Simulation summary

crystal; case; theory; result
post-reactive complex for Mo(CH3)3F3 + Al(CH3)3 → Mo(CH3)4F2 + Al(CH3)2F (ligand exchange, gas phase); 2S+1 = 1; ωB97X-D3(BJ); "scissile Mo–F bond distance 2.20 Å; molybdenum-fluorine bond order from Mayer analysis for the bond that the reaction breaks 0.35; scissile Al–C bond distance 3.36 Å; aluminum-carbon bond order from Mayer analysis for the bond that the reaction breaks 0.00; Mo–C distance (bond formed in the reaction) 2.14 Å; Mo-C MBO (bond formed on reaction) 1.13"
metathesis reaction MoHF5 + SiH4 → MoH2F4 + SiH3F in the gas phase; -; ωB97X-D3(BJ); "reacting Mo-F bond length in reactant 1 1.83 Å; Mayer bond order of the reacting Mo-F bond in the first reactant 0.94; first reactant's Hirshfeld charge on molybdenum 1.06 e; bond distance d(Si–H) (reactant 2, reacting bond) 1.48 Å; Si–H Mayer bond order in the second reactant (reacting bond) 0.96; Hirshfeld charge on Si in the second reactant 0.29 e"
metathesis reaction MoF5 + TiCl4 → MoClF4 + TiCl3F in the gas phase; -; ωB97X-D3(BJ); "reacting Mo-F bond length in reactant 1 1.81 Å; Mayer bond order of the reacting Mo-F bond in the first reactant 0.96; first reactant's Hirshfeld charge on molybdenum 1.08 e; bond distance d(Ti–Cl) (reactant 2, reacting bond) 2.16 Å; Ti–Cl Mayer bond order in the second reactant (reacting bond) 1.20; Hirshfeld charge on Ti in the second reactant 0.42 e"